{"compound": "ordered K0.75Na0.25F", "space_group": "Pm-3m", "method": "DFT-PBEsol", "remark": "doubtful: the cell and its end members may not have kept one structure", "enthalpy of mixing ΔH_mix from the Fm-3m end members NaF and KF [meV per atom]": 44.21}